{"compound": "VHfTaS₆", "space_group": "No. 156", "method": "LDA", "total magnetic moment per atom [Bohr magnetons per atom]": 0.09}
{"compound": "Ga₅AlAs₆", "space_group": "No. 156", "system": "ε_[1-100] = +1.6%, uniaxial", "method": "PBE+D3(BJ)", "theoretical minimum direct band gap [eV]": 0.147}
{"compound": "MgZn₄O₅", "space_group": "No. 12", "system": "under biaxial strain of -0.5% in the (001) plane", "method": "PBEsol", "lowest zone-center optical phonon frequency (negative if imaginary) [cm-1]": 123.9, "average electronic part of the relative permittivity": 4.895, "mean long-wavelength refractive index": 2.212}
{"compound": "GeSi₅N₈", "space_group": "No. 6", "system": "under biaxial strain of -1% in the (010) plane", "method": "PBEsol", "conduction-band effective mass [m0]": 0.49}
{"compound": "LaGaO₃", "space_group": "No. 74", "method": "PBEsol", "a-axis lattice constant [angstrom]": 5.470, "lattice parameter b [angstrom]": 7.741, "unit-cell edge length c [angstrom]": 5.537, "mass per unit volume [g/cm3]": 7.271, "average nearest-neighbor distance [angstrom]": 2.056, "shortest Ga nearest-neighbour distance [angstrom]": 1.974, "observed": "LaGaO3 (perovskite, Pnma): density 7.208 g/cm³ (from unit-cell volume)"}
{"compound": "FeCoB₂", "space_group": "No. 119", "method": "MACE-MPA-0 (machine-learned potential)", "bulk modulus B [GPa]": 242}
{"compound": "Ti₃VGe₄Si₄", "space_group": "No. 44", "method": "PBE", "mass per unit volume [g/cm3]": 5.522, "average nearest-neighbor distance [angstrom]": 2.654, "a-axis lattice constant [angstrom]": 4.645, "lattice parameter b [angstrom]": 9.264, "unit-cell edge length c [angstrom]": 8.349, "average nearest-neighbor distance at the 10-coordinate Ti site [angstrom]": 2.731}
{"compound": "Hf₂Nb₂Mo₂C₅", "space_group": "No. 8", "system": "under biaxial strain of -0.8% in the (001) plane", "method": "PBEsol", "DOS within ~0.4 eV of EF [states/eV per atom]": 0.347, "strain energy [meV atom⁻¹]": 2.472, "average in-plane stress (σxx + σyy)/2 (tensile > 0) [GPa]": -4.032}